| Crystal | Symmetry | Functional | Result |
|---|---|---|---|
| monoclinic ordered Y2Se0.5Te2.5 | C2/m, monoclinic | GGA-PBEsol | mean distance from the Se site to its 6 nearest neighbours 2.994 Å |
| trigonal W2Nb2CN | P3m1, trigonal | OFR2 | volume 13.0 Å³/atom |
| orthorhombic VRuCoSi3 | Pmm2, orthorhombic | r²SCAN | lattice constant a 3.774 Å; lattice constant b 3.866 Å; lattice constant c 5.750 Å; density 5.845 g/cm³; mean distance to the nearest neighbour 2.341 Å |
| rhombohedral Sc2InGaO6 | R3, rhombohedral | GGA-PBEsol | lowest optical phonon at the zone centre (negative if imaginary) 149.2 cm⁻¹; mean electronic relative permittivity 4.744; long-wavelength refractive index (mean over directions) 2.178; birefringence (extraordinary less ordinary index) -0.059 |